First-principles data

* orthorhombic LiCaHg (Imm2, #44), wavelength: 633, thickness: 10: DFT (PBEsol) CIE 1976 colour parameter b* 7, metric chroma (C*) 7, solar absorption efficiency of a flat surface 26 %, visible light transmission (VLT) at 10 nm film thickness 50 %, width of the energy window where the principal components of Re ε differ in sign 0.00 eV, reflectance contrast between polarisations at 633 nm 5 points
* SrAuZn (P-6m2), wavelength: 633, thickness: 10: DFT (PBEsol) CIE 1976 colour parameter b* -4, metric chroma (C*) 4, solar absorption efficiency of a flat surface 31 %, visible light transmission (VLT) at 10 nm film thickness 36 %, width of the energy window where the principal components of Re ε differ in sign 0.00 eV, reflectance contrast between polarisations at 633 nm 42 points